DFT results

Crystal  Space group  Case  Method  Remark  Result
TiTaSn  -  (001) film, about 7 Å thick, with Pb for the outermost Sn  hybrid DFT (HSE06)  -  calculated band gap 0.00 eV
NiO2  P63mc  ultrathin sheet, 3-layer stack  HSEsol  -  electron affinity 6.92 eV
TiRu2Al  P4/mmm  -  DFT-PBEsol  -  volume 13.7 Å³ per atom
HfPd3  -  slab cut parallel to the (0001) plane, ca. 12 Å thick, outermost palladium exchanged for platinum  TM  -  work function 5.22 eV
Mg2Al2Se3Te2  P-3m1  ultrathin sheet, 1 layer thick  HSE06+D3  -  cleavage energy 0.18 J/m²
γ-TaNO  -  rhenium at the tantalum position (next to 3 N and 3 O), site fraction 1/12  hybrid DFT (HSE06)  -  lattice constant a 12.97 Å; lattice constant b 3.864 Å; lattice constant c 6.688 Å; mean distance from the doped site to its 6 nearest neighbours 2.019 Å; change in volume per atom -0.201 %
VS  P-6m2  neutral boron interstitial, S-rich case, periodic cell with 36 atoms  DFT-PBEsol  -  formation energy 3.74 eV
HfTiInAl  P4mm  zirconium at the hafnium position, site fraction 1/8  DFT (r2SCAN)  -  lattice constant a 2.975 Å; lattice constant c 8.490 Å; mean distance from the doped site to its 12 nearest neighbours 3.036 Å; change in volume per atom 0.200 %
Mg4ZrNb3N8  R-3m  -  DFT (r2SCAN)  -  density of states within about 0.4 eV of the Fermi level 0.269 states/eV per atom
Ta3Al2C  P4132  indium at the aluminum position, site fraction 1/8  DFT-PBEsol  -  substitution energy 0.97 eV
chalcopyrite CuAlS2  I-42d  germanium at the sulfur position, site fraction 1/16  DFT-PBEsol  doubtful  net spin moment of the cell 0.222 μB; largest spin moment on one atom 0.043 μB
HgZn4STe4  Cm  neutral zinc self-interstitial, vs. pure elements, 30 atoms/cell  DFT-PBEsol  -  formation energy 1.43 eV